DFT results

| compound | method | volume [A^3/atom] |
|---|---|---|
| orthorhombic DyAlO3 | r2SCAN | 10.1 |